Computed values

compound  case  method  remark  log10 of the net rate per site in s⁻¹ at 150 °C, ignoring competing reactions  log10 of the net rate per site in s⁻¹ at 250 °C, ignoring competing reactions  log10 of the net rate per site in s⁻¹ at 350 °C, ignoring competing reactions
methylated amorphous SiO2 (a model of SiOCH), with 2.8 Si-CH3 and 1.4 OH per nm²  reaction [CHO2]* + Ru(EtCp)2 → EtCp* + [CHO2]Ru(EtCp) (Ru(EtCp)2 = bis(ethylcyclopentadienyl)ruthenium) at a full inhibitor layer of HCOOH (bound by HCOOH + OH* → CHO2* + H2O; 1.4 per nm²), 1.45 nm² cell, gas at 10 Pa  transition-state theory on ωB97M-V//r²SCAN+rVV10  not checked against measurements; from a constrained structure, not a true saddle; one patch of a glass that a learned potential made; the slab may have a lower form; with estimated vibrations  -35.6  -29.1  -24.6